Simulation summary

Task: estimate the r2SCAN+rVV10 result for hexafluorobutadiene adsorbed on hydroxylated α-Al2O3(0001), with 15.3 bridging OH per nm² (adsorbed without dissociation, 0.73/nm²).
Answer: shortest O-H···F hydrogen bond length, from surface H to acceptor F 2.15 Å

Task: estimate the r2SCAN+rVV10 result for SiPh(OMe)3 adsorbed on β-Si3N4(0001) with 6.0 NH2 and 6.0 NH per nm² (coverage 0.67 per nm², intact).
Answer: shortest N-H···O hydrogen bond length, from surface H to acceptor O 2.07 Å

Q: What does r2SCAN+rVV10 give for imidazole adsorbed on α-cristobalite SiO2(101) with 2.4 OSiMe3 and 2.4 OH per nm² (adsorbed without dissociation, 0.61/nm²) (remark: one of several forms of this termination)?
A: The shortest O-H···N hydrogen bond length, from surface H to acceptor N is 1.72 Å and the largest change in C–N bond distance upon adsorption is -0.010 Å.